Simulation summary

## La2Ni2In (Cmmm), (041) surface, no spin
PBE results
vacuum work function: 2.96 eV

## GeO (Pca21)
r²SCAN+D4 results
cell volume per atom: 15.9 Å3/atom

## NbN electrode on HfO2/SiO2 (1.8 nm/1 nm) with 1 cap-plane Sr, 3 oxygen-plane N and 2 of the second-plane sites unoccupied
r²SCAN results
transistor threshold voltage V_TH: 0.383 V
log₁₀ of the gate current density J_g: -6.13 A/cm²
Φ_m,eff: 4.60 eV

## Th2CaN3 (P-3m1, trigonal)
PBE results
net magnetization: 0.00 Bohr magnetons per atom